DFT results

Task: estimate the HSE12s result for a 2D slab of indium chromium sulfide InCrS₃ (space group Cmc2₁, no. 36) (1 layer).
Answer: electron affinity 4.68 eV

Task: estimate the r2SCAN result for a (101̄0)-cut slab of HfNbCSn (about 8 Å thick, with Ge for the outermost Sn).
Answer: density of states within about 0.2 eV of the Fermi level 0.589 states/eV per atom

Q: What does r2SCAN give for a neutral interstitial He atom in double perovskite Ca₂FeSbO₆ (40-atom cell, from the pure elements) (remark: not the ground state)?
A: The formation energy is 1.72 eV.

Q: What does PBEsol give for ordered InAs₀.₅Sb₀.₅ (010) (space group C2/m, no. 12) (10.1 Å film)?
A: The surface energy is 0.49 J/m².

Task: estimate the HSE06 result for B₃N₂As (space group P3m1, no. 156).
Answer: density of states within about 0.4 eV of the Fermi level 0.057 states/eV per atom

Q: What does HSE06 give for the neutral B self-interstitial in La₃Rh₉B₂Ge (space group P3̄m1, no. 164) (30-atom cell)?
A: The density of states within about 0.4 eV of the Fermi level is 0.199 states/eV per atom.

Task: estimate the HSE06 result for the (010) surface of TaVWSi6 (space group Fmm2) (7.9 Å film).
Answer: density of states within about 0.2 eV of the Fermi level 0.440 states/eV per atom

Task: estimate the HSE06 result for the (001) surface plane of Ta-Rh compound TaRh₂ (space group I4₁/amd, no. 141) (12.0 Å film).
Answer: work function 4.74 eV

Task: estimate the MS-PBEl result for a (101)-cut slab of Sr-Ru-Ga compound SrRuGa (about 8 Å thick (on the ordered crystal's own axes), with Sn for the outermost Ga).
Answer: work function 3.87 eV

Task: estimate the r2SCAN+D3(BJ) result for H on the O site (site 1 of 3) in SO₃ (space group P2₁/c, no. 14) (1 in 24).
Answer: net spin moment of the cell 1 μB and largest spin moment on one atom 0.190 μB

Q: What does r2SCAN give for the (110) surface plane of Rh-Pt-Cu compound RhPtCu₄ (space group P4/mmm, no. 123) (7.7 Å film)?
A: The density of states within about 0.2 eV of the Fermi level is 0.877 states/eV per atom.

Q: What does HSE06 give for a neutral vacancy on the Te sublattice (next to 3 Cd and 1 Hg) in ordered Cd₀.₇₅Hg₀.₂₅Te (space group Pmm2, no. 25) (32-atom cell)?
A: The calculated widest gap near the Fermi level is 1.488 eV and the calculated gap between filled and empty levels is 1.488 eV.
In experiments on Cd0.75Hg0.25Te (alloy, F-43m), the optical gap is 1.03 eV (film, electrodeposited, annealed at 300 C, optical absorption).

Task: estimate the r2SCAN result for a (101)-cut slab of Rh-Au compound RhAu₄ (about 10 Å thick ({531} on the underlying cubic axes), with Cu for the outermost Au) (remark: doubtful).
Answer: density of states within about 0.2 eV of the Fermi level 0.710 states/eV per atom

Task: estimate the HSE06 result for the (001) surface plane of scandium molybdenum oxide Sc₂MoO₆ (space group P4₂/mnm, no. 136) (4.6 Å film).
Answer: ionization potential 5.25 eV

Q: What does LDA give for Zn₂SiGeP₃Sb (space group P1, no. 1)?
A: The volume is 20.5 Å³ per atom.

Q: What does r2SCAN give for a neutral vacancy on the Se sublattice (site 2 of 3) in a sheet of In₄S₂Se₃Te (20-atom cell)?
A: The calculated widest gap near the Fermi level is 0.840 eV and the calculated gap between filled and empty levels is 0.840 eV.